Formula  System  Functional  Interatomic distance in the Cl–Ga bond to the surface before momentum transfer [Å]  net atomic charge from Bader analysis of the Cl atom about to be kicked [e]  pre-recoil average Bader net charge of the gallium atoms bonded to it [e]
pristine GaAs(110) after an uptake of 1.5 Cl atoms nm⁻²  recoil ejection of Cl from the surface, Cl recoil perpendicular to and away from the surface, outermost site, 1 Cl–Ga surface bond, cell area 1.35 nm², 0 K  r²SCAN  2.18  -0.61  0.93